Calculated properties

Calculations on tetragonal As2O9V3 in #100 with r2SCAN+U yield an energy above competing phases of 23 meV/atom. With DFT (r2SCAN), we obtain for a neutral vacant Se site in rhombohedral KScSe2 in #166 a change of the net moment by a vacancy of 0.94 μB. With the study of a defect (r2SCAN+rVV10, against HSE06's band edges, with one trapped carrier's self-interaction removed), we obtain for Cu substituting for Zn in rhombohedral AsInSeZn in #160 a defect's formation energy in mid-gap, under the growth that favours it of 0.20 eV. With r2SCAN+rVV10, we obtain for a (112) slab of orthorhombic Cs2Te3Ti in #63 a surface energy of 0.3 J/m2. Calculations on the (151) surface of C49 TiSi2 in Cmcm with DFT (r2SCAN) yield a work function of 4.4 eV. When TiSi2 (Fddd) is measured, the work function is 4.1 eV. With DFT (r2SCAN), we obtain for a (110) slab of tetragonal Br5Cu2V in #87 (slab: large) an adsorption energy of H by r2SCAN of 1.07 eV, an adsorption energy of CO by r2SCAN of -0.57 eV and an adsorption energy of H less that of CO by r2SCAN of 1.64 eV. With DFT (r2SCAN), we obtain for orthorhombic Al2C3MgSi in #61 a volume of 11 Å³/atom. With DFT (r2SCAN), we obtain for SrCuZnGaS4 in I-4 a shear modulus of 19 GPa and a Young's modulus of 52 GPa. Calculations on tetragonal Bi2Sr8Te5 in #139 with r2SCAN+rVV10 yield an energy of formation of -1.6 eV/atom. With DFT (r2SCAN), we obtain for trigonal Na6O8W in #157 a density of 3.68 g/cm³ and a cohesive energy of 4.11 eV/atom. With DFT (r2SCAN), we obtain for rhombohedral OPScZn in #166 a bulk modulus of 112 GPa. With r2SCAN+U, we obtain for monoclinic Be2MnO10Si2Y2 in #14 a shear modulus of 91 GPa and a Young's modulus of 228 GPa. Calculations on orthorhombic As2HfO12Sc2Si in #74 with DFT (r2SCAN) yield a volume of 11 Å³/atom. Calculations on triclinic Lu4O12Sn3 in #2 with DFT (r2SCAN) yield an energy of formation of -2.9 eV/atom. Calculations on a (201) slab of orthorhombic BiS3Sb in #62 with r2SCAN+rVV10 yield a surface energy of 0.3 J/m2. Calculations on tetragonal AgLaTe2 in #113 with hybrid DFT (HSE06) yield a calculated least direct gap of 1.64 eV and a calculated band gap with spin-orbit coupling of 1.63 eV.